Simulation summary

trigonal Sb3Te2S (P-3m1, no. 164), Si_Sb center (site 2 of 3), 1-in-18 replacement; rVV10; theoretical E_gap (HOMO-LUMO): 0.000 eV